Computed values

When LiCu2AsS4 (space group I-42m, tetragonal) is calculated with r²SCAN, the electron density of states mass is 2.2 m_e, the effective density of conduction states at 300 K is 8e+19 per cm³, the distance to the next conduction band is 1.19 eV, the hole mass is 0.89 m_e, the hole density of states mass is 1.7 m_e and the effective density of valence states at 300 K is 5.8e+19 per cm³. We ran r²SCAN on CsKGa2H8 (space group R-3, rhombohedral) and found that its electron density of states mass is 1.5 m_e, its effective density of conduction states at 300 K is 4.8e+19 per cm³, its distance to the next conduction band is 0.87 eV, its hole mass is 3.8 m_e, its hole density of states mass is 5.7 m_e and its effective density of valence states at 300 K is 3.5e+20 per cm³. When Cs3Na3PbBr8 (space group R-3m, rhombohedral) is calculated with r2SCAN+rVV10, the electron density of states mass is 0.92 m_e, the effective density of conduction states at 300 K is 2.2e+19 per cm³, the distance to the next conduction band is 0.44 eV, the hole mass is 2.9 m_e, the hole density of states mass is 7.7 m_e and the effective density of valence states at 300 K is 5.4e+20 per cm³. When Na3Cd2NpS6 (space group C2/m) is calculated with r²SCAN, the electron density of states mass is 6.1 m_e, the effective density of conduction states at 300 K is 3.8e+20 per cm³, the distance to the next conduction band of its spin is 0.01 eV, the hole mass is 3.8 m_e, the hole density of states mass is 5.1 m_e and the effective density of valence states at 300 K is 2.9e+20 per cm³. We ran r2SCAN+rVV10 on BaGd2S4 (space group Pnma, orthorhombic) and found that its electron density of states mass is 0.63 m_e, its effective density of conduction states at 300 K is 1.3e+19 per cm³, its distance to the next conduction band of its spin is 0.23 eV, its hole mass is 1.2 m_e, its hole density of states mass is 1.5 m_e and its effective density of valence states at 300 K is 4.8e+19 per cm³. We ran r²SCAN on Cd2Ti3O8 (space group C2/m, monoclinic) and found that its electron density of states mass is 2.3 m_e, its effective density of conduction states at 300 K is 8.7e+19 per cm³, its distance to the next conduction band is 0.47 eV, its hole mass is 2.1 m_e, its hole density of states mass is 5.2 m_e and its effective density of valence states at 300 K is 2.9e+20 per cm³. When Mg3Nb2O8 (space group C2/m, monoclinic) is calculated with r²SCAN, the electron density of states mass is 4.4 m_e, the effective density of conduction states at 300 K is 2.3e+20 per cm³, the distance to the next conduction band is 0.12 eV, the hole mass is 3.3 m_e, the hole density of states mass is 7.7 m_e and the effective density of valence states at 300 K is 5.3e+20 per cm³. When mullite-type PbAlO(BO3) is calculated with r²SCAN, the electron density of states mass is 2.6 m_e, the effective density of conduction states at 300 K is 1.1e+20 per cm³, the distance to the next conduction band is 0.29 eV, the hole mass is 1.3 m_e, the hole density of states mass is 1.4 m_e and the effective density of valence states at 300 K is 4.1e+19 per cm³.